First-principles data

Within r²SCAN, Zn3Sr2O5 (010) (Immm) (film thickness 6.3 Å) is found to have an electron affinity of 2.78 eV.
The (010) surface of Cu2CdSiS3Se (Cm) (7.7 Å film) was studied in GGA-PBEsol, where its electron affinity equals 4.07 eV.
BaSiF6 (110) (Fm-3m) (film thickness 6.0 Å) was studied in r²SCAN, where its electron affinity equals 1.70 eV.
ZrHf2SiC4 (11-20) (P3m1) (film thickness 8.7 Å) was studied in r²SCAN, where its electron affinity equals 2.53 eV.
A sheet of InSe was studied in PBE0@PBE, where its electron affinity equals 3.86 eV.
A two-dimensional crystal of Mo4WS5Se5 (Cm) (2-layer-thick film) was studied in rev-vdW-DF2 (remark: doubtful), where its electron affinity equals 4.40 eV.
Within r²SCAN, the (010) surface of SrW2O6 (C2/m) (8.8 Å film) is found to have an electron affinity of 4.18 eV.
SnMnTl2Cl6 (11-20) (R-3) (film thickness 3.7 Å) was studied in GGA-PBEsol (remark: not the ground state), where its electron affinity equals 4.14 eV.
Within GGA-PBEsol, BiSb3Te6 (010) (P21/m) (film thickness 8.5 Å) is found to have an electron affinity of 4.30 eV.
Within HSE, I replacing Br in a sheet of C3NH5Br (doped with 16.7% iodine) (remark: doubtful: the cell isn't fully relaxed) is found to have an electron affinity of 2.59 eV.
Within HSE, ZnHg3Se4 (100) (I-42m) (film thickness 9.0 Å) is found to have an electron affinity of 4.97 eV.
H substituting for F in a sheet of UO2F2 (1 in 14) was studied in BEEF-vdW, where its electron affinity equals 7.01 eV.
Within HISS, PbBa2F6 (001) (Immm) (film thickness 6.4 Å) is found to have an electron affinity of 0.42 eV.
AuKCl2 (100) (C2/m) (film thickness 4.1 Å) was studied in r²SCAN, where its electron affinity equals 2.03 eV.
Within HSE, GaV2Ti2S8 (110) (Imm2) (film thickness 4.8 Å) is found to have an electron affinity of 4.73 eV.
YSeF (100) (P4/nmm) (film thickness 11.5 Å) was studied in EV93, where its electron affinity equals 3.14 eV.
NiEr2BaO5 (100) (Immm) (film thickness 3.7 Å) was studied in GGA-PBEsol, where its electron affinity equals 3.38 eV.
Within HSE, Sn2CdMgK4 (11-20) (P-6m2) (film thickness 13.0 Å) is found to have an electron affinity of 2.88 eV.
A neutral Te vacancy (3-fold site) in a sheet of Te2Se (48-site supercell) was studied in DFT-LDA (remark: doubtful: the cells may differ in a second way, such as a distortion that only some of them made, so their differences needn't come from the stated change), where its electron affinity equals 5.03 eV.
BiKSeTe (11-20) (R3m) (film thickness 8.7 Å) was studied in HISS+SOC, where its electron affinity equals 3.23 eV.
A sheet of Mg2Al2S3Te2 (P-3m1) (2 layers) was studied in r2SCAN+rVV10, where its electron affinity equals 2.87 eV.
A (100) thin film of CuAsSe2 (thickness ≈ 8 Å, indices referred to the ordered cell, P substituted for the outermost As) was studied in GGA-PBEsol, where its electron affinity equals 4.72 eV.
Within DFT-LDA, CdMgSeTe (010) (Cc) (film thickness 17.6 Å) is found to have an electron affinity of 4.29 eV.
Within r²SCAN, Cd2RaP2 (101) (I4/mmm) (film thickness 12.2 Å) is found to have an electron affinity of 3.71 eV.